Calculated properties

According to DFT-PBEsol, K2N2O3S3 (space group Pm) has a mean distance from the K site to its first shell of neighbours of 3.414 Å.

According to DFT-PBEsol, K2Cs2NCl (space group Pm) (remark: doubtful: the cells may differ in a second way, such as a distortion that only some of them made, so their differences needn't come from the stated change) has a mean distance from the K site to its first shell of neighbours of 2.834 Å.

According to DFT-PBEsol, K6S2HCl (space group C2) has a mean distance from the K site to its first shell of neighbours of 2.919 Å.

At the DFT-r2SCAN level, HgZnK4Cl8 (space group Pm) shows a mean distance from the K site to its first shell of neighbours of 3.442 Å.